DFT results

HSE06 on r2SCAN+rVV10 geometries gives polar orthorhombic Hf$_{0.5}$Zr$_{0.5}$O$_{2}$ (space group 29) with cation-site Mg at 6.25% and compensating O vacancies on 3.12% of the O sublattice ((001)-oriented film at 0% biaxial strain, single Hf$_{15}$Zr$_{15}$Mg$_{2}$O$_{62}$ special quasirandom structure, lowest unconstrained polarization-switching path found for 32 formula units) (remark: not checked against measurements) a switching barrier E$_{b}$ of 29.3 meV per formula unit.

rev-vdW-DF2 gives the band of the Mo-O stretch of OH bonded to Mo (mixed with the bend of OH bonded to Ga; Mo-O stretch of O bonded to Ga and Mo; one mode per cell) at the reacting site after the step O-MoO2Cl* + H2O → O-MoO2(OH)* + HCl (earlier: MoO2Cl2 binds at O-H and loses Cl as HCl) on amorphous InGaZnO4 with 6.9 OH per nm² (1.2 nm² cell) (remark: not checked against measurements; one small patch, and a learned potential made the glass; the product may have lower forms) an IR intensity per cell with the field normal to the surface of 0.2 km/mol.

RPBE//r2SCAN+rVV10 gives the reaction BH2* → BH* + H* (decomposition of an adsorbed fragment; the group's H moves to a surface C atom that is bonded to its site) at the two atoms of one dimer (C-BH2 and bare C) on otherwise H-covered diamond(001)-2×1 (1.01 nm² cell) (remark: not checked against measurements; other bonds change too; the surface rearranged as it relaxed) a ΔE$_{rxn}$ of 0.40 eV.

r2SCAN with semicore states predicts that a Ga atom (bonded to 6 O at 1.91 to 2.15 Å) in amorphous indium-gallium oxide (1:2 In:Ga) (defect-free quenched configuration #7) (remark: such values missed their lab check; a learned potential made the glass) has a C_Q (e²qQ/h) of ⁷¹Ga of 20.5 MHz.

DFT-r2SCAN predicts that the C-Nb pair (C$_{O}$–Nb$_{Zr}$) in m-zirconia (q = -1, 4-fold coordinated O site, host O–Zr bond lengths 2.15–2.27 Å) (remark: such values missed their lab check) has an initial-state O 1s core-level shift (CLS, binding-energy scale) from the perfect lattice for one atom in the shell 2.3 Å from the defect center, ranked 3rd of the shell's 3 site classes by decreasing value of -0.19 eV, an O 1s BE(defective) − BE(pristine), initial state only, single atom, 2nd highest value of 3 kinds of site at 2.3 Å from the defect centre of -0.12 eV, an initial-state O 1s BE shift vs. pristine bulk (one atom at 2.3 Å from the defect center, highest-valued of 3 distinct environments there) of -0.02 eV, an O 1s binding energy shift relative to defect-free bulk in the initial-state approximation (single atom 2.6 Å from the defect centre) of 0.01 eV, an O 1s binding energy shift relative to defect-free bulk in the initial-state approximation (single atom 2.7 Å from the defect centre) of -0.10 eV and an initial-state O 1s core-level binding-energy shift relative to the perfect crystal (single atom 3.2 Å from the defect center, lower value of the 2 inequivalent sites at that distance) of -0.25 eV.

RPBE on r2SCAN geometries predicts that Na migration by the vacancy mechanism in NbAl3 in I4/mmm (on Al's site, paired with a vacancy of Al) (remark: not checked against measurements) has a solute–vacancy binding energy (positive = attractive) of -0.09 eV.

r2SCAN+rVV10 gives one lead atom on an unsupported 1T-phase ZrS$_{2}$ monolayer with one sulfur vacancy on the upper side (adatom site after deposition from below) (remark: the spin state depends on the k-mesh) a Hirshfeld magnetic moment of Pb of 0.06 Bohr magnetons and a M$_{tot}$ of 2 Bohr magnetons.

DFT-HSE06 gives Pt on Al's site in wurtzite AlN in P63mc (charge 0, spin 3/2, about C3v symmetry, nucleus: Al with 4 N at 1.89 to 1.91 Å, 5.02 Å from the atom with the most spin) a ²⁷Al quadrupolar coupling constant of 2.35 MHz, an EFG asymmetry parameter η of 0.00, a N↑ − N↓ in the atom's Voronoi cell of 0.004 electrons, a s contribution to the site's PAW-sphere spin magnetisation of 0.001 electrons, a p-projected spin magnetization within the atom's PAW sphere of 0.002 electrons and an integrated d spin density inside the atomic PAW sphere of 0.001 electrons.

r2SCAN+rVV10//rev-vdW-DF2 predicts that Hf(NH$_{3}$)F$_{4}$* → HfF$_{4}$* + NH$_{3}$* on Hf/N-terminated HfN(100) (remark: this method puts whole depositions too far uphill) has a ΔE$_{rxn}$ (species adsorbed separately) of 0.06 eV.

DFT-PBEsol gives a 5-atom Sb cluster on bare TiC(100) (unreacted with the surface) (remark: the same calculation in r2SCAN+rVV10 missed its lab check) an energy of the non-flat (heaped or upright) geometry referenced to the flat-lying geometry of 1.18 eV.

BEEF-vdW on rev-vdW-DF2 geometries predicts that an ordered monolayer of the thiol C11H24OS (R-SH → RS* + H*, R = 11-hydroxyundecyl, H* on a surface anion) on pristine GaN(10$\bar{1}$0) (areal density 2.43 nm⁻², 2-molecule supercell) (remark: not checked against measurements) has an average reaction energy per adsorbate (uncoated surface and gas as reference, negative = favourable) of -3.20 eV.

DD-PBE0 on HSE06 geometries predicts that the Al-B pair (Al$_{Si}$–B$_{Si}$) in beta-silicon nitride (charge -1, spin 1/2, about Cs symmetry, nucleus: Si with 4 N at 1.73 to 1.76 Å, 3.22 Å from the atom with the most spin, mean of 2 alike) has a N↑ − N↓ in the atom's Voronoi cell of 0.000 electrons.